Task: estimate the HLE17 result for orthorhombic Zr₂Cu₃AgGe₄ (space group No. 21) (in the Zr₂Cu₃AgSi₄ lattice).
Answer: N(E) within ~0.2 eV of EF 0.324 states/eV per atom

Task: estimate the optB88-vdW+U result for rhombohedral CaCrF₆ (space group No. 166) (in the SrCrF₆ lattice).
Answer: N(E) within ~0.2 eV of EF 0.518 states/eV per atom, DOS spin polarization near EF 100 % and largest on-site spin moment 2.191 μ_B

Task: estimate the GGA-PBEsol result for tetragonal NbCr₄Al₃ (space group No. 123).
Answer: N(E) within ~0.2 eV of EF 0.673 states/eV per atom, DOS spin polarization near EF -2.53 %, largest on-site spin moment 2.502 μ_B, M_orb for the most magnetic atomic species -0.011 μ_B, GH 90.59 GPa and Hill Young's modulus EH 224.8 GPa

Q: What does r²SCAN give for tetragonal SrPd₂SnP (space group No. 107) ((001) in-plane biaxial strain of +2.4%, no out-of-plane cell relaxation)?
A: The N(E) within ~0.2 eV of EF is 0.426 states/eV per atom, the E(ε) − E(0) is 13.21 meV/atom and the ⟨σ∥⟩ (tension positive) is 4.099 GPa.